PdPt2Al in P4/mmm, no. 123 by MACE-MPA-0 (machine-learned potential) → Voigt–Reuss–Hill shear modulus 75.27 GPa, modulus of elasticity (Hill average) 200.4 GPa, excess enthalpy over a mechanical mixture of Pm-3m Pt3Al and Pm-3m Pd3Al -7.126 meV atom⁻¹, ν (Hill average) 0.331, isotropic aggregate VP 4.545 km s⁻¹, transverse acoustic velocity vT in polycrystalline form 2.284 km s⁻¹
MgCr5Te6Se2 in R3m by SevenNet-0 (machine-learned potential) → Voigt–Reuss–Hill shear modulus 14.24 GPa, modulus of elasticity (Hill average) 39.22 GPa, frequency of the highest optical mode at Γ in the computed cell 289.2 cm⁻¹, excess enthalpy over a mechanical mixture of F-43m MgCr5Te8 and F-43m MgCr5Se8 10.99 meV atom⁻¹, ν (Hill average) 0.378, isotropic aggregate VP 3.624 km s⁻¹
Fe2Pt2Pd5 in C2/m, no. 12, (001) surface, 7.8 Å film by DFT (PBEsol) → surface energy σ 2.20 J m⁻²
ScPdGa in Pnma, no. 62, (001) surface, 3.7 Å film by DFT (r2SCAN) → work function Φ 4.26 eV
KLaSSe in R3m, no. 160, (11-20) surface, 10.8 Å film by r²SCAN+SOC → E_vac − E_CBM 2.13 eV
Fe2Co in P-3m1, no. 164, cobalt-site gallium, 1 in 9 by PBEsol+DMFT → long-time d-shell moment in the paramagnet (maximum over sites) 2.046 μB, max. d-shell μ_inst 2.470 μB
Mg5Ag4Cu in P4/mmm, no. 123, silver-site zinc (8-fold site), 1 in 16 by r²SCAN+rVV10 (remark: doubtful: it includes the strain energy of another functional's geometry) → substitutional energy 0.23 eV
ZrIBr2 in Cmcm by r²SCAN+D3(BJ) → unit cell dimension a 11.81 Å, lattice parameter b 7.247 Å, c-axis length 6.310 Å, ρ 4.649 g/cm³, average distance from each atom to its closest neighbor 2.750 Å, avg. distance from I to its 2 NNs 2.903 Å
Mg2CdZnO4 in P-4m2, no. 115, zinc-site silver, 1 in 8 by DFT (PBEsol) → net spin magnetization integrated over the cell 1 μB, maximum spin magnetic moment on a single atom 0.326 μB
MgCdZnTe3 in Imm2, no. 44, (010) surface, 11.2 Å film by r²SCAN+rVV10 → E_vac − E_CBM 3.44 eV
Sc5Sb4S in I4/mmm, no. 139, (100) surface, 8.1 Å film by HSEsol (remark: doubtful: it includes the strain energy of another functional's geometry) → surface energy σ 1.14 J m⁻²
YBiCl6 in C2, Se substituting for Cl (site 2 of 3), 1 in 24 by DD-r²SCANH → calculated HOMO-LUMO energy gap ΔEHL 3.394 eV, net spin magnetization integrated over the cell 1 μB, maximum spin magnetic moment on a single atom 0.731 μB
LaY3Lu2N6 in C2, no. 5 by PET-MAD-S 1.6 (machine-learned potential) → Debye temperature from elastic constants 513.9 K
Hf3Zr3CN3 in P1, no. 1 by hybrid DFT (HSE06) → N(E) within ~0.4 eV of EF 0.396 states/eV per atom
LaAuAl in Imm2, (100) surface, 4.6 Å film by HSE12s → work function Φ 3.34 eV
MoV3Se8 in Pm, no. 6, neutral vanadium monovacancy (site 1 of 3), 24-atom cell, from the pure elements by DFT (LDA) (remark: doubtful: it includes the strain energy of another functional's geometry) → defect formation enthalpy ΔHf 3.81 eV
VW3CN3 in P3m1, no. 156, neutral carbon monovacancy, 32-atom cell, from the pure elements by DFT (PBEsol) → defect formation enthalpy ΔHf 2.04 eV
rhenium dioxide trifluoride in P21/c, no. 14, rhenium-site tungsten, 1 in 8 by hybrid DFT (HSE06) → calculated HOMO-LUMO energy gap ΔEHL 3.261 eV, net spin magnetization integrated over the cell 1 μB, maximum spin magnetic moment on a single atom 0.716 μB
NiAu3 in P4/mmm, (110) surface, 6.1 Å film by HSE03 (remark: doubtful: it includes the strain energy of another functional's geometry) → surface energy σ 1.20 J m⁻²
CdZn5Se6 in Cm, P substituting for Se (site 1 of 6), 1 in 18 by WC (remark: doubtful: it includes the strain energy of another functional's geometry) → substitutional energy 2.00 eV
Hf2Mn3Fe in P63/mmc, no. 194, (10-10) surface, 12.5 Å film by DFT (PBEsol) → surface energy σ 2.84 J m⁻²
SnTiNb2S8 in Cm, no. 8, 2D form, 1 layer by rVV10 → work function Φ 5.87 eV
TaV5Ni2 in P-4m2, no. 115 by hybrid DFT (HSE06) → calculated VBM–CBM gap 0.00 eV
In5Ga3P8 in Cm, no. 8, neutral indium monovacancy (site 3 of 5), 32-atom cell, from the pure elements by DFT (PBEsol) → defect formation enthalpy ΔHf 3.82 eV
W3IrPtAl3 in P3, no. 143 by DFT (r2SCAN) → ρ 13.98 g/cm³, average distance from each atom to its closest neighbor 2.515 Å, unit cell dimension a 6.976 Å, c-axis length 8.624 Å, avg. distance from W to its 12 NNs 2.828 Å
Co2NiCu3 in P3m1, (11-20) surface, 3.7 Å film by hybrid DFT (HSE06) → magnetic moment 0.84 μB/atom
La2ScGe2, slab model of the (100) surface, about 8 Å thick (on the ordered crystal's own axes), with Ce for the outermost La by DFT (PBEsol) → magnetic moment 0.33 μB/atom
LaAg2Zn in R-3m, neutral Zn vacancy, 32-atom cell by vdW-DF-cx → N(E) within ~0.4 eV of EF 0.661 states/eV per atom
ScZr6N8 in Fm-3m, no. 225 by r²SCAN+D3(BJ)-ATM (remark: doubtful) → N(E) within ~0.4 eV of EF 0.166 states/eV per atom
Ti2PtSi2 in P4/mbm, no. 127, neutral titanium monovacancy, 30-atom cell by DFT (PBEsol) → N(E) within ~0.4 eV of EF 0.579 states/eV per atom
TaW5Mo6 in Immm, no. 71, neutral molybdenum monovacancy (next to 2 Ta and 6 W), 24-atom cell, from the pure elements by hybrid DFT (HSE06) (remark: doubtful: it includes the strain energy of another functional's geometry) → defect formation enthalpy ΔHf 4.04 eV
Sc2Bi3SbTe9 in Cm, no. 8, bismuth-site zirconium (site 1 of 3), 16.7% Zr by mBEEF → net spin magnetization integrated over the cell 1 μB, maximum spin magnetic moment on a single atom 0.603 μB